Calculated properties

Within scalar-relativistic MP2, an isolated neutral Al–Sr atom pair (lowest electronic state found, spin-unrestricted) (remark: unlike r2SCAN's) is found to have a net unpaired electron count at an internuclear distance of 0.35 Å of 1 and a net unpaired electron count at an internuclear distance of 1.8 Å of 3.
Within scalar-relativistic r²SCAN, an isolated neutral Ne–Hf atom pair (lowest electronic state found, spin-unrestricted) is found to have a net unpaired electron count at an internuclear distance of 2.4 Å of 2, a net unpaired electron count at an internuclear distance of 2.6 Å of 2, a net unpaired electron count at an internuclear distance of 2.8 Å of 2, a net unpaired electron count at an internuclear distance of 3 Å of 2 and a net unpaired electron count at an internuclear distance of 3.25 Å of 2.
an isolated neutral V–Hf atom pair (lowest electronic state found, spin-unrestricted) was studied in scalar-relativistic r²SCAN, where its net unpaired electron count at an internuclear distance of 0.7 Å equals 1, its net unpaired electron count at an internuclear distance of 0.8 Å equals 1, its net unpaired electron count at an internuclear distance of 0.9 Å equals 1, its net unpaired electron count at an internuclear distance of 1 Å equals 1, its net unpaired electron count at an internuclear distance of 1.1 Å equals 1 and its net unpaired electron count at an internuclear distance of 1.2 Å equals 1.
Within scalar-relativistic r²SCAN, an isolated neutral Cr–Zn atom pair (lowest electronic state found, spin-unrestricted) is found to have a net unpaired electron count at an internuclear distance of 0.7 Å of 2, a net unpaired electron count at an internuclear distance of 0.8 Å of 2, a net unpaired electron count at an internuclear distance of 0.9 Å of 2, a net unpaired electron count at an internuclear distance of 1 Å of 2, a net unpaired electron count at an internuclear distance of 1.1 Å of 2 and a net unpaired electron count at an internuclear distance of 1.4 Å of 6.
an isolated neutral P–Sc atom pair (lowest electronic state found, spin-unrestricted) was studied in scalar-relativistic r²SCAN (remark: spin-contaminated, so the true ground state's may differ), where its net unpaired electron count at an internuclear distance of 1.6 Å equals 0.00.
Within scalar-relativistic r²SCAN, an isolated pair of neutral B and Tc atoms (lowest electronic state found, spin-unrestricted) is found to have a net unpaired electron count at an internuclear distance of 0.125 Å of 0.00, a net unpaired electron count at an internuclear distance of 0.15 Å of 0.00, a net unpaired electron count at an internuclear distance of 0.2 Å of 0.00, a net unpaired electron count at an internuclear distance of 0.25 Å of 0.00, a net unpaired electron count at an internuclear distance of 0.3 Å of 0.00 and a net unpaired electron count at an internuclear distance of 0.35 Å of 0.00.
Within scalar-relativistic PBE0, an isolated pair of neutral Cu and As atoms (lowest electronic state found, spin-unrestricted) (remark: unlike r2SCAN's) is found to have a net unpaired electron count at an internuclear distance of 0.45 Å of 2.
an isolated neutral Cs–W atom pair (lowest electronic state found, spin-unrestricted) was studied in scalar-relativistic ωB97M-V (remark: unlike r2SCAN's), where its net unpaired electron count at an internuclear distance of 1.2 Å equals 1.
an isolated neutral C–Cu atom pair (lowest electronic state found, spin-unrestricted) was studied in scalar-relativistic r²SCAN, where its net unpaired electron count at an internuclear distance of 0.125 Å equals 1, its net unpaired electron count at an internuclear distance of 0.15 Å equals 1, its net unpaired electron count at an internuclear distance of 0.2 Å equals 1, its net unpaired electron count at an internuclear distance of 0.25 Å equals 1, its net unpaired electron count at an internuclear distance of 0.3 Å equals 1 and its net unpaired electron count at an internuclear distance of 0.35 Å equals 1.
Within scalar-relativistic Hartree-Fock, an isolated neutral He–Hg atom pair (lowest electronic state found, spin-unrestricted) (remark: unlike r2SCAN's) is found to have a net unpaired electron count at an internuclear distance of 0.45 Å of 2, a net unpaired electron count at an internuclear distance of 0.5 Å of 2, a net unpaired electron count at an internuclear distance of 0.6 Å of 2, a net unpaired electron count at an internuclear distance of 0.7 Å of 2 and a net unpaired electron count at an internuclear distance of 0.8 Å of 2.
an isolated pair of neutral V and Sb atoms (lowest electronic state found, spin-unrestricted) was studied in scalar-relativistic r²SCAN, where its net unpaired electron count at an internuclear distance of 0.25 Å equals 2, its net unpaired electron count at an internuclear distance of 0.35 Å equals 0.00, its net unpaired electron count at an internuclear distance of 0.45 Å equals 2, its net unpaired electron count at an internuclear distance of 0.5 Å equals 0.00, its net unpaired electron count at an internuclear distance of 0.6 Å equals 0.00 and its net unpaired electron count at an internuclear distance of 0.7 Å equals 0.00.
an isolated pair of neutral Fe and Re atoms (lowest electronic state found, spin-unrestricted) was studied in scalar-relativistic r²SCAN, where its net unpaired electron count at an internuclear distance of 1.3 Å equals 3, its net unpaired electron count at an internuclear distance of 1.4 Å equals 3, its net unpaired electron count at an internuclear distance of 1.5 Å equals 3, its net unpaired electron count at an internuclear distance of 1.6 Å equals 3, its net unpaired electron count at an internuclear distance of 1.8 Å equals 3 and its net unpaired electron count at an internuclear distance of 2 Å equals 7.
an isolated neutral S–Ar atom pair (lowest electronic state found, spin-unrestricted) was studied in scalar-relativistic r²SCAN, where its net unpaired electron count at an internuclear distance of 0.15 Å equals 2, its net unpaired electron count at an internuclear distance of 0.2 Å equals 2, its net unpaired electron count at an internuclear distance of 0.25 Å equals 2, its net unpaired electron count at an internuclear distance of 0.3 Å equals 2, its net unpaired electron count at an internuclear distance of 0.35 Å equals 0.00 and its net unpaired electron count at an internuclear distance of 0.4 Å equals 0.00.
an isolated neutral Co–Nb atom pair (lowest electronic state found, spin-unrestricted) was studied in scalar-relativistic CCSD(T) (remark: less sure, as one determinant describes the pair poorly; unlike r2SCAN's), where its net unpaired electron count at an internuclear distance of 1.2 Å equals 2 and its net unpaired electron count at an internuclear distance of 1.8 Å equals 0.00.
an isolated neutral S–Ge atom pair (lowest electronic state found, spin-unrestricted) was studied in scalar-relativistic r²SCAN, where its net unpaired electron count at an internuclear distance of 1.1 Å equals 0.00, its net unpaired electron count at an internuclear distance of 1.2 Å equals 0.00, its net unpaired electron count at an internuclear distance of 1.3 Å equals 0.00, its net unpaired electron count at an internuclear distance of 1.4 Å equals 0.00, its net unpaired electron count at an internuclear distance of 1.5 Å equals 0.00 and its net unpaired electron count at an internuclear distance of 1.6 Å equals 0.00.
Within scalar-relativistic r²SCAN, an isolated neutral Fe–Tl atom pair (lowest electronic state found, spin-unrestricted) (remark: spin-contaminated, so the true ground state's may differ) is found to have a net unpaired electron count at an internuclear distance of 0.9 Å of 1, a net unpaired electron count at an internuclear distance of 1.3 Å of 1, a net unpaired electron count at an internuclear distance of 1.4 Å of 1, a net unpaired electron count at an internuclear distance of 1.5 Å of 1, a net unpaired electron count at an internuclear distance of 1.6 Å of 3 and a net unpaired electron count at an internuclear distance of 1.8 Å of 3.